Computed values

[r2SCAN+U] NiGa2O4 in No. 91: rms displacement along one axis at 0 K (Ni) = 0.037 Å, rms displacement along one axis at 0 K (Ga) = 0.035 Å, rms displacement along one axis at 0 K (O) = 0.050 Å